Simulation summary

ScTiAg4 (P4/mmm), Pt_Ag (next to 5 Ag, 4 Sc and 1 Ti), 1 out of 16
functional: MS0
remark: doubtful: it includes the strain energy of another functional's geometry
substitutional energy: -1.44 eV

MgLaNO (Pca21)
functional: DFT-PBEsol
V/N: 15.5 Å³/atom

HfNiSi2 (P4/nmm), (100) surface, t_film = 3.7 Å
functional: DFT-HSE06
electron work function: 4.56 eV

ZrPd14Au (P4/mmm), V_Pd^× (site 2 of 5), 32-atom supercell
functional: DFT-HSE06
DOS near E_F (about ±0.4 eV): 0.796 states/eV per atom

PdCuSn2 (P-3m1)
functional: r²SCAN+SOC
DOS near E_F (about ±0.4 eV): 0.321 states/eV per atom

TaW3S2Se6 (Pm), Se_W^× (site 2 of 3), 24-atom supercell
functional: HISS
DOS near E_F (about ±0.4 eV): 0.092 states/eV per atom

RbGaBiH (P3m1)
functional: PET-MAD-S 1.6+D3(BJ) (machine-learned potential)
C44: 17.30 GPa
Poisson's ratio (Hill): 0.212

La2Ni2O5 (C2/c)
functional: DFT-PBEsol
remark: doubtful
V/N: 12.1 Å³/atom

β-MnO2 (P42/mnm), Cr substituting for Mn, 1 in 8
functional: DFT-r2SCAN
DOS near E_F (about ±0.4 eV): 0.085 states/eV per atom
near-E_F spin polarization: -69.95 %
total spin moment m_s of the cell: 1 μB
maximum local spin moment: 2.394 μB

ScAgP2O7 (C2), V_O^× (site 3 of 4), relative to the pure elements, supercell of 33 atoms
functional: DFT-r2SCAN
remark: doubtful: it includes the strain energy of another functional's geometry
ΔE_f: 4.76 eV

InAl2P2As (I-4m2), (100) surface, t_film = 4.0 Å
functional: DFT-PBEsol
surface formation energy: 0.68 J/m^2

Co4PtNi4 (I4/mmm), (110) surface, t_film = 15.9 Å
functional: DFT-PBEsol
DOS near E_F (about ±0.2 eV): 1.064 states/eV per atom
near-E_F spin polarization: -66.73 %
maximum local spin moment: 1.945 μB

NbCoCu (Amm2)
functional: DFT-HSE06
DOS near E_F (about ±0.4 eV): 0.551 states/eV per atom
near-E_F spin polarization: -11.05 %
maximum local spin moment: 2.135 μB

CoPt5 (P-62m), (10-10) surface, t_film = 16.4 Å
functional: DFT-PBEsol
DOS near E_F (about ±0.2 eV): 1.547 states/eV per atom
near-E_F spin polarization: -25.90 %
maximum local spin moment: 2.117 μB

Sc2SbTe (P6_3/mmc), (11-20) surface, t_film = 10.2 Å
functional: DFT-PBEsol
DOS near E_F (about ±0.2 eV): 0.560 states/eV per atom

Ti3MoPt (Cmcm)
functional: r²SCAN+rVV10+SOC
remark: doubtful: it includes the strain energy of another functional's geometry
enthalpy of formation: -0.58 eV/atom

BaCu2Al3 (Cmcm), Ni_Cu, 1 out of 8
functional: DFT-r2SCAN
substitutional energy: -0.49 eV

CaPbSn2O6 (Amm2), V_O^× (site 2 of 4), relative to the pure elements, supercell of 30 atoms
functional: DFT-r2SCAN
ΔE_f: 3.57 eV

La5TlSe2S2 (Cm)
functional: DFT-r2SCAN
average distance from Se to its 6 nearest neighbors: 3.074 Å
average distance from S to its 6 nearest neighbors: 3.024 Å

Hf4C3N, (110)-oriented film, roughly 11 Å in thickness, a {100} face of the cubic parent, outermost carbon substituted with oxygen
functional: DFT-HSE06
theoretical energy band gap: 0.00 eV

Ti2Mo2Ru (I4/mmm)
functional: DFT-r2SCAN
DOS near E_F (about ±0.4 eV): 0.527 states/eV per atom

TiPt4Se5Te5 (P3m1)
functional: r²SCAN+D3(BJ)
unit-cell parameter a: 3.851 Å
cell length c: 27.70 Å

Y5Pt2Ag (Fmmm), Al_Pt, 1 out of 8
functional: SevenNet-0 (machine-learned potential)
substitutional energy: 1.79 eV

Y2ZrO5 (C2/c), V_Zr^×, 32-atom supercell
functional: DFT-PBEsol
remark: doubtful: the cell, or its vacuum, may be too small for this result
total spin moment m_s of the cell: 2 μB
maximum local spin moment: 0.312 μB

gamma TiAl, Fe_Al, 25% Fe-doped
functional: DFT-PBEsol
DOS near E_F (about ±0.4 eV): 0.995 states/eV per atom
near-E_F spin polarization: 0.81 %
total spin moment m_s of the cell: 0.887 μB
maximum local spin moment: 1.478 μB

VSnPt2Se8 (C2/m)
functional: DFT-HSE06
remark: doubtful: differences from other cells or methods may come from unequal k-meshes, smearings or other settings
near-E_F spin polarization: 10.93 %

InGa2AlAs4 (C2/m), Cu_i^×, 32-atom supercell
functional: WC
DOS near E_F (about ±0.4 eV): 0.330 states/eV per atom

LaCuO3 (Ama2), Zr_La, 1 out of 8
functional: BEEF-vdW
substitutional energy: -0.27 eV

PdAgZn2 (P4/mmm), (110) surface, t_film = 6.0 Å
functional: DFT-r2SCAN
remark: doubtful: it includes the strain energy of another functional's geometry
surface formation energy: 1.21 J/m^2

VFe2Pb3 (Cmmm)
functional: PET-OMat-S (machine-learned potential)
bulk modulus: 56 GPa

Ca2AgO6I (R3), Li_i^×, relative to the pure elements, supercell of 30 atoms
functional: DFT-r2SCAN
ΔE_f: -1.12 eV

Sn5Se5S (C2/m), (100) surface, 18.3 Å film
functional: DFT-PBEsol
theoretical energy band gap: 0.00 eV